DFT results

HSE12s run on BiF4K (space group I41/amd, no. 141) finished: computed smallest direct gap = 6.409 eV, hole effective mass (harmonic mean over directions) = 2.301 m_0, G_Hill = 27.13 GPa, polycrystalline Young's modulus (Hill) = 71.72 GPa, elastic tensor component C11 = 94.90 GPa, elastic tensor component C12 = 47.75 GPa
r2SCAN run on AsCuS2 (space group Pnma, no. 62), same cell size and shape as CuSbS2 (remark: doubtful: the gap is so narrow that the bands may be crossed or inverted) finished: computed smallest direct gap = 0.106 eV